HSE06 predicts that B8 AlAs (+1% (0001) biaxial strain) has a density of states within about 0.2 eV of the Fermi level of 0.131 states/eV per atom, an energy relative to the unstrained cell of 1.722 meV/atom and a mean in-plane stress, positive in tension of 1.664 GPa.